compound  symmetry  theory  density of states within about 0.2 eV of the Fermi energy [states/eV per atom]  average Fermi velocity [10⁵ m/s]
RhPt2Cu intermetallic  Pmmm, No. 47  DFT-HSE06  0.696  3.713